Calculated properties

We ran r²SCAN on PdLaCaSi3 in Fmmm and found that its absolute value of eQV_zz/h at the lanthanum nucleus is 14.2 MHz, its highest-frequency La NQR line is 2.86 MHz, its EFG tensor eigenvalue V_zz for Pd is 15.8 ×10²¹ V/m², its quadrupole asymmetry parameter for palladium is 0.09, its absolute value of eQV_zz/h at the palladium nucleus is 253 MHz and its highest-frequency Pd NQR line is 75.8 MHz. When Au2Pt3 in R-3m is calculated with r²SCAN, the average volume per atom is 16.1 Å3/atom. When RhNi3Ca2 in R-3m is calculated with r²SCAN, the absolute value of eQV_zz/h at the nickel nucleus is 5.10 MHz, the highest-frequency Ni NQR line is 2.55 MHz, the EFG tensor eigenvalue V_zz for Rh is -7.42 ×10²¹ V/m² and the quadrupole asymmetry parameter for rhodium is 0.00. When PdBaO3 in R-3m is calculated with r²SCAN, the electron effective mass in the ab plane is 1.1 m_e and the electron effective mass along c is 7.9 m_e. When PaPtNaSe3 in Cmcm is calculated with r2SCAN shifted to the HSE06 gap, the theoretical absorption threshold measured from the band-gap energy is 0.23 eV, the E_onset (direct absorption, α = 10/μm) is 1.75 eV, the absorption coefficient at 589 nm from direct transitions is 15 per μm and the ideal solar cell efficiency for a 0.5 μm thick absorber with direct absorption only is 26.6 %. When NdRuSn3 in Pm-3n is calculated with r²SCAN, the compression modulus is 98 GPa. When Pu2ScNa3S6 in C2/m is calculated with r2SCAN shifted to the HSE06 gap, the refractive index n for 589 nm light polarised normal to (001) is 2.18, the refractive index for 589 nm light polarised parallel to the a-axis is 2.50 and the index of refraction for b-polarized light (589 nm) is 2.55. When FeCo3Cs2F12 in R-3m is calculated with HSE06, the max abs(m) in Fe atomic spheres is 4.11 μ_B, the max abs(m) in Co atomic spheres is 2.87 μ_B and the max abs(m) in F atomic spheres is 0.10 μ_B. We ran r2SCAN+U on MnKAs2O7 in P-1 and found that its average Bader volume of K is 20.7 Å^3, its average Bader volume of Mn is 7.9 Å^3, its average Bader volume of As is 7.9 Å^3 and its average Bader volume of O is 16.0 Å^3. When Mo4V2Nb5 in C2/m is calculated with r²SCAN, the R(450 nm) is 58 %, the R(550 nm) is 61 %, the R(633 nm) is 61 % and the R(650 nm) is 62 %. We ran r²SCAN on Ru2HfSc in Fm-3m and found that its imaginary part of the interband dielectric function at 3 eV is 15 and its imaginary part of the interband dielectric function at 5 eV is 17. When C5H3BrO2 in P21/c is calculated with HSE06, the theoretical E_g (direct) is 3.59 eV and the bandgap calculated with spin–orbit coupling (SOC) is 3.42 eV. We ran r2SCAN with spin–orbit coupling on C8H7O2RbTe in P21/c and found that its valence-band spin splitting is 0.00 meV, its valence-band spin-splitting coefficient α is 0.00 eV Å, its spin splitting of the conduction band is 0.00 meV and its spin-splitting parameter α of the conduction band is 0.00 eV Å. When Ag3La2Ba in P4/mmm is calculated with r²SCAN, the real relative permittivity (n² − k²) at 633 nm is -0.82 and the Im(ε) at 633 nm is 11. When La5Al4Br4 in I4/mcm is calculated with r2SCAN+rVV10, the absorption cross section per unit volume of a small sphere in water from 400 to 700 nm is 23 μm²/μm³ and the absorption cross section per unit volume of a small sphere in water from 700 to 1350 nm is 7.3 μm²/μm³. We ran r²SCAN on OsNa2Rb3O6 in C2/m and found that its formation energy per atom is -1.50 eV atom⁻¹.